First-principles data

cubic C7 Si1 (space group #215), +2.4% equibiaxial strain in (001), other strain components zero; MEAM (force field); lowest optical phonon at the zone centre (negative if imaginary): 487.9 cm⁻¹
rhombohedral Al1 In1 S6 Sc2 (space group #146); MACE-MPA-0 (machine-learned potential); lowest optical phonon at the zone centre (negative if imaginary): 86.50 cm⁻¹
hexagonal Al1 P1 (space group #194); optB88-vdW; lowest optical phonon at the zone centre (negative if imaginary): -119.0 cm⁻¹
D019 Ti₃Ga; PET-MAD-S 1.6+D3(BJ) (machine-learned potential); lowest optical phonon at the zone centre (negative if imaginary): 139.3 cm⁻¹